Calculated properties

PBE0-D3(BJ)/SMD//B3LYP-D4 gives reaction of aqueous OH⁻ with the SiF3–SbH2 cluster (Sb-doped Si model) breaking the Si–Sb bond (3 extra explicit H2O, [etchant] = 1 M, associative pathway) (remark: this method missed its lab check) a G_rel of the product complex (25 °C, reference: infinitely separated reactants) of -126.3 kJ/mol.
LC-ωPBE-D3(BJ)/SMD//B3LYP-D4 predicts that Ge–O bond scission by HF in water for GeH2(GeH3)–OH (a cluster model of Ge) (3 extra explicit H2O, [etchant] = 1 M, associative pathway) (remark: this method missed its lab check) has a G_rel of the product complex (25 °C, reference: infinitely separated reactants) of 15.8 kJ/mol.
ωB97M-V/C-PCM//B3LYP-D4 gives the aqueous cleavage of the Sc-N bond of Sc(OH)2(H2O)-NHSc(OH)2(H2O) (a cluster model of ScN) by OH⁻ (3 further explicit waters, etchant at 1 mol/L, hydrolysis) (remark: this method missed its lab check; includes the metal's uptake of water; the metal may hold too few waters; forms with a further bridge, which can be much lower, were left out) a G_rel of the product complex (25 °C, reference: infinitely separated reactants) of -174.4 kJ/mol.
r2SCAN-D4/SMD//B3LYP-D4 predicts that the Si–Si bond-breaking reaction of F⁻ with Si(OH)3-Si(SiH3)2GeH3, a cluster model for SiGe, in water (3 extra explicit H2O, [etchant] = 1 M, associative pathway) (remark: this method missed its lab check) has a G_rel of the product complex (25 °C, reference: infinitely separated reactants) of -70.1 kJ/mol.
LC-ωPBE-D3(BJ)/SMD//B3LYP-D4 gives the aqueous Ga(OH)2(H2O)-NHGa(OH)2(H2O) + HF2⁻ reaction (Ga–N cleavage, GaN cluster model) (3 additional explicit water molecules, 1 M etchant, pathway in which the metal first binds the incoming group) (remark: this method missed its lab check; includes the metal's uptake of water; the metal may hold too few waters; forms with a further bridge, which can be much lower, were left out) a G_rel of the product complex (25 °C, reference: infinitely separated reactants) of -42.6 kJ/mol.
LC-ωPBE-D3(BJ)/SMD//B3LYP-D4 gives Si-Si bond cleavage in Si(OH)3-SiH(SiH3)2 (a cluster model of silicon) by F⁻ in aqueous solution (3 extra explicit H2O, [etchant] = 1 M, associative pathway) (remark: this method missed its lab check) a G_rel of the product complex (25 °C, reference: infinitely separated reactants) of -55.7 kJ/mol.
ωB97M-V/C-PCM//B3LYP-D4 gives the aqueous cleavage of the Si-N bond of Si(NH2)(OH)2-NHSiH3 (a cluster model of silicon nitride) by H3PO4 with H3O⁺ (3 further explicit waters, etchant at 1 mol/L, its parts already together, associative path) (remark: this method missed its lab check) a G_rel of the product complex (25 °C, reference: infinitely separated reactants) of -64.5 kJ/mol.
r2SCAN-D4/SMD//B3LYP-D4 predicts that the H3O⁺-assisted aqueous reaction of HF with the low-k SiOCH model cluster Si(CH3)F2-OSiH3 that breaks the Si–O bond (3 additional explicit water molecules, 1 M preassociated etchant, associative pathway) (remark: this method missed its lab check) has a G_rel of the product complex (25 °C, reference: infinitely separated reactants) of 28.3 kJ/mol.